RuRh3 (Pm-3m, No. 221) was studied in rSCAN, where its theoretical band gap equals 0.0 eV.
Ga4AlSb3As2 (Imm2) was studied in PBEsol (remark: doubtful: the gap is so narrow that the bands may be crossed or inverted), where its theoretical band gap equals 0.1 eV.
Within HISS, Zr6PtZn (Pm-3, No. 200) is found to have a theoretical band gap of 0.0 eV.
GeSi4 (I-4m2, No. 119) (under an applied pressure of 0.5 GPa) was studied in GW (G0W0@r²SCAN), where its theoretical band gap equals 1.1 eV. In the lab, Si0.8Ge0.2 (alloy, amorphous) shows an optical gap of 1.62 eV (film, hydrogenated (a-Si1-xGex:H), glow discharge).